Compound; Space group; Case; Theory; Remark; Result
a-InGaZnO (In:Ga:Zn = 4:1:1); -; "O atom (bonded to 2 In and 1 Zn; 2.61 Å from the defect) at interstitial H (charge -1; as H on metal; nearest metals Zn at 1.7 Å, In at 1.9 Å, In at 3.1 Å, Zn at 3.2 Å and In at 3.2 Å)"; HSE06 on r2SCAN geometries; "such values missed their lab check; a learned potential made the glass; usually not the lowest form at this charge"; quadrupole coupling C_Q of ¹⁷O 6.07 MHz
BN; No. 216; Co atom occupying a B lattice site (Co_B), neutral charge state, spin moment 2 μB, defect density 1×10²⁰ cm⁻³; HSE06 (partly with r2SCAN force constants) + T-matrix and Boltzmann transport; "the same calculation in r2SCAN missed its lab check; leaves out scattering by the defect's spin or reorientation; rough, as its electronic state depends on the k-points; the force constants are rough"; "lattice thermal conductivity at 200 K 386 W/(m K); lattice thermal conductivity at 400 K 255 W/(m K); lattice thermal conductivity at 600 K 231 W/(m K)"
reaction Co(iPr-amd)2* → Co(iPr-amd)* + iPr-amd* on Co/Si-terminated CoSi(100) precovered with 1.9 N(CH3)2 per nm²; -; 1.56 nm² cell, iPr-amd: N,N'-diisopropylacetamidinate; optB88-vdW//rev-vdW-DF2; "the same calculation in rev-vdW-DF2 missed its lab check on clean surfaces' barriers; the barrier may be far too high, as the path may not begin at the reactant's lowest pose; the surface itself rearranges; the layer rearranges into a higher form than its reference, and a lower one may exist; only an estimate, as no saddle converged"; energy of the transition state relative to the gas-phase reactant -0.91 eV
bare Mo(110) surface; -; "band of the C-C stretch of CH bonded to two C and Mo (mixed with the C-C stretch of CH bonded to two C and two Mo; bend of CH bonded to two C and two Mo; one mode per cell) at the reacting site after the step RuCp2 → Ru(C5H5)* + C5H5*, cell covering 1.1 square nanometres"; r2SCAN+rVV10; the product may have lower forms; "mean length of the stretching bonds 1.438 Å; Cartesian force constant between the bond's two atoms (along the bond) 24.1 eV/Å²; share of the named motion in the band 25 %"